| crystal | symmetry | system | method | remark | result |
|---|---|---|---|---|---|
| Li2KSbSe4 | I-42m | (100)-oriented surface, d_slab = 7.0 Å | PBEsol | - | surface energy per unit area 0.2 J/m2 |
| Ge4SeTe3 | P2/c | - | r2SCAN | - | electron effective mass m* 0.08 m0 |
| VMo2WSe8 | Pmm2 | v_{Se}[0] defect (next to 2 Mo and 1 V), calculated in a cell of 24 atoms | HSE06 | - | DOS near EF (about ±0.4 eV) 0.100 states/eV per atom; electron spin polarization in an energy window around EF -33.25 %; total magnetic moment per cell 1.986 μB; maximum site-projected spin moment 1.683 μB |
| IrCa4O6 | R-3c | Rh_{Ir} defect, 1/4 substitution | r2SCAN | - | a 9.317 Å; c 11.14 Å; average nearest-neighbor distance at the 6-coordinate dopant site 2.053 Å; lattice volume change on a per-atom basis -0.112 % |
| PdCu7Sr8 | Amm2 | short dopant–dopant distance | r2SCAN | doubtful | defect pairing energy (negative when pairing is favourable) 0.220 eV |
| Pd3Pt2Fe4 | C2/m | (100)-oriented surface, d_slab = 16.0 Å | HSE06 | - | net magnetization 1.7 μ_B/atom |
| D022 Al3Nb | - | W_{Al} defect (site 2 of 2), 1/27 substitution | rVV10 | - | DOS near EF (about ±0.4 eV) 0.325 states/eV per atom |
| SnAuMg4 | R-3m | Au_{i}[0] defect, 24-atom host supercell, chemical potentials taken from the elemental phases | LDA | doubtful: it includes the strain energy of another functional's geometry | E_form -0.9 eV |